DFT-PBEsol gives the (0001) facet of CdTa₂C (P3̄m1, no. 164) a specific surface energy of 0.8 J m-2. DFT-r2SCAN predicts that the (110) facet of ZnOsSi (Fdd2, no. 43) has a specific surface energy of 2.0 J m-2. DFT-r2SCAN gives the (1̄11) facet of PdNi₇Si₈ (P1̄, no. 2) (treated as non-magnetic) a specific surface energy of 1.6 J m-2. DFT-r2SCAN predicts that the (101̄0) facet of SrLiP (P6₃/mmc, no. 194) has a specific surface energy of 0.8 J m-2. DFT-r2SCAN predicts that the (100) facet of Cu₄La₃BaO₁₂ (Im3̄, no. 204) has a specific surface energy of 1.3 J m-2. DFT-r2SCAN gives the (101̄) facet of beta′-MoO₃ (remark: perhaps lowered by a distortion) a specific surface energy of 0.5 J m-2. DFT-r2SCAN predicts that the (110) facet of CuSiB₆ (Cmce, no. 64) has a specific surface energy of 2.2 J m-2. DFT-r2SCAN gives the (112̄1) facet of AlMnLa₃S₇ (P6₃, no. 173) (remark: may be polar) a specific surface energy of 0.8 J m-2. DFT-r2SCAN gives the (101) facet of AlBeTi₂ (P4/mmm, no. 123) a specific surface energy of 2.1 J m-2. DFT-r2SCAN predicts that the (100) facet of Al₂CoFe (I4/mmm, no. 139) has a specific surface energy of 2.2 J m-2. r2SCAN+U gives the (021) facet of Al₂FeAc₃O₉ (C2/m, no. 12) a specific surface energy of 1.5 J m-2. DFT-r2SCAN predicts that the (001) facet of Bi₄Pd₃ (C2/m, no. 12) has a specific surface energy of 0.6 J m-2. DFT-r2SCAN gives the (112̄2) facet of WTaHf₃Si₃N (P3̄1m, no. 162) a specific surface energy of 2.3 J m-2. r2SCAN+rVV10 gives the (010) surface of Ba7Bi2Te4 (P1) a specific surface energy of 0.5 J m-2. r2SCAN+rVV10 gives the (100) surface of CsRb3Cd4Cl12 (Pm) a specific surface energy of 0.3 J m-2. DFT-r2SCAN predicts that the (103) facet of NbZn₄Li₃S₈ (P4̄, no. 81) has a specific surface energy of 0.5 J m-2. r2SCAN+rVV10 predicts that the (111) facet of TiGeSe₃ (Fddd, no. 70) has a specific surface energy of 0.3 J m-2. DFT-r2SCAN predicts that the (100) facet of AuPt₃Fe₄ (P4/mmm, no. 123) has a specific surface energy of 1.9 J m-2. DFT-r2SCAN predicts that the (101̄0) facet of CrIn₂₈Mg₃N₃₂ (P3m1, no. 156) (treated as non-magnetic) has a specific surface energy of 1.3 J m-2. DFT-r2SCAN predicts that the (0001) facet of Zr₂₉Si₈C₈N₃₀ (P3̄m1, no. 164) has a specific surface energy of 3.3 J m-2. DFT-r2SCAN gives the (01-12) surface of Pb3Ge2Se6 (R-3c) a specific surface energy of 0.1 J m-2. DFT-r2SCAN gives the (001) facet of CoNd₂O₄ (I4/mmm, no. 139) (remark: may be polar) a specific surface energy of 2.0 J m-2. DFT-PBEsol predicts that the (131) facet of SnCdPtPd (Cmcm, no. 63) has a specific surface energy of 1.0 J m-2. DFT-r2SCAN predicts that the (213) facet of SnHfRh₂ (I4/mmm, no. 139) has a specific surface energy of 1.7 J m-2.